Calculated properties

At the r²SCAN level, Al₄Cu₃CoTa₄ [Amm2, orthorhombic] (under 20 GPa) shows a volume of 13 Å³ per atom. According to PET-OMat-S (machine-learned potential), Cu₃Ba₂O₅ [Cmmm, orthorhombic] (remark: without LO-TO splitting) has a highest phonon wavenumber at q = 0 (without LO–TO splitting) of 546 1/cm.